Co3Ni2Al5 (P4/mmm); GGA-PBEsol; density of states within about 0.2 eV of the Fermi level 0.452 states/eV per atom
Mg5In6Al (Immm), (001) surface plane, 6.8 Å film; GGA-PBEsol; density of states within about 0.2 eV of the Fermi level 0.565 states/eV per atom
HfTaC2 (P4/nmm), (001) surface plane, 9.0 Å film; HSE03; density of states within about 0.2 eV of the Fermi level 0.229 states/eV per atom
Sr2Ca6Ir (Fm-3m), (111) surface plane, 6.5 Å film; r²SCAN (remark: doubtful); density of states within about 0.2 eV of the Fermi level 0.877 states/eV per atom
TiTaNiAu (P4mm), (110) surface plane, 4.5 Å film; r2SCAN+rVV10; density of states within about 0.2 eV of the Fermi level 0.978 states/eV per atom
NpPd2Ge2 (I4/mmm), (100) surface, 4.1 Å film; HISS; density of states within about 0.2 eV of the Fermi level 0.528 states/eV per atom; spin polarisation near the Fermi level 7.89 %; largest spin moment on one atom 3.826 μB
Au4Zn (R-3m); TM; density of states within about 0.2 eV of the Fermi level 0.295 states/eV per atom
YRh3P (I4mm), (100) surface plane, 7.9 Å film; r²SCAN; density of states within about 0.2 eV of the Fermi level 0.517 states/eV per atom
PdNiCu2 (R-3m), (10-10) surface, 6.7 Å film; WC; density of states within about 0.2 eV of the Fermi level 0.946 states/eV per atom; spin polarisation near the Fermi level -44.17 %; largest spin moment on one atom 0.639 μB
Fr2BiF6 (P-3m1); HSE (remark: doubtful: the average over energy may be far from the value at the Fermi level itself, and can even change the other way); density of states within about 0.2 eV of the Fermi level 0.561 states/eV per atom
Zn2In3 (P4/mbm), (100) surface plane, 7.2 Å film; r2SCAN+SOC; density of states within about 0.2 eV of the Fermi level 0.332 states/eV per atom
Ti6VRh5 (Cmmm), (010) surface plane, 19.3 Å film; r2SCAN+SOC; density of states within about 0.2 eV of the Fermi level 0.734 states/eV per atom
CoSe2 (Fd-3m), (001) surface plane, 4.8 Å film; GGA-PBEsol; density of states within about 0.2 eV of the Fermi level 0.768 states/eV per atom
RhIn2 (Fm-3m), (111) surface, 7.2 Å film; rMS-RPBEl; density of states within about 0.2 eV of the Fermi level 0.625 states/eV per atom
BaRh2Ge2 (I4/mmm), (101) surface plane, 7.9 Å film; BEEF-vdW; density of states within about 0.2 eV of the Fermi level 0.696 states/eV per atom
La4AgZn2Al (R-3m), (10-10) surface, 7.6 Å film; r²SCAN; density of states within about 0.2 eV of the Fermi level 1.058 states/eV per atom